| compound | case | method | remark | result |
|---|---|---|---|---|
| amorphous InGaZnO4 (cooled at 270 K/ps) | O atom (bonded to 1 In and 2 Ga; 3.12 Å from the defect) at interstitial H (charge +1; as a hydroxyl; nearest metals Zn at 2.3 Å, Zn at 2.4 Å, Ga at 2.5 Å, Ga at 2.8 Å and In at 3.2 Å) | HSE06 on r²SCAN geometries | such values missed their lab check; a learned potential made the glass | C_Q(¹⁷O) 4.03 MHz |
| In-Ga-Zn oxide (amorphous, 3:1:2 metal atomic ratio) | O atom (bonded to 2 Ga and 1 Zn; 3.14 Å from the defect) at an O vacancy holding one H (charge -1; as H on metal; the missing O was bonded to 2 In and 1 Ga; nearest metals In at 2.0 Å, In at 2.3 Å, Ga at 2.4 Å, Ga at 3.0 Å and Zn at 3.5 Å) | r2SCAN | such values missed their lab check; a learned potential made the glass; metals trap two of the electrons, and in HSE06 such forms are almost never as stable as charge +1 | C_Q(¹⁷O) 5.51 MHz; electric field gradient asymmetry parameter 0.12 |
| amorphous oxide of In and Zn in the atomic ratio 1:1 | O atom (bonded to 2 In and 2 Zn at 1.91 to 2.18 Å), defect-free, quenched sample 2 | r2SCAN | such values missed their lab check; a learned potential made the glass | C_Q(¹⁷O) 1.43 MHz; electric field gradient asymmetry parameter 0.75 |
| amorphous Ga-Zn oxide (Ga:Zn = 1:2) | O atom (bonded to 1 Ga and 3 Zn; 3.15 Å from the defect) at an O vacancy (charge 0; the missing O was bonded to 2 Ga and 1 Zn; nearest metals Ga at 1.6 Å, Ga at 1.6 Å, Zn at 2.9 Å, Zn at 3.4 Å and Zn at 3.4 Å) | HSE06 on r²SCAN geometries | such values missed their lab check; a learned potential made the glass; includes a lasting rearrangement of the glass | C_Q(¹⁷O) 2.99 MHz |
| amorphous oxide of Ga and Zn in the atomic ratio 1:1 | O atom (bonded to 2 Ga and 2 Zn; 2.72 Å from the defect) at an O vacancy holding one H (charge +1; as H on metal; the missing O was bonded to 3 Ga; nearest metals Ga at 1.7 Å, Ga at 2.0 Å, Ga at 2.7 Å, Zn at 3.2 Å and Zn at 3.2 Å) | r2SCAN | such values missed their lab check; a learned potential made the glass | C_Q(¹⁷O) 2.05 MHz; electric field gradient asymmetry parameter 0.55 |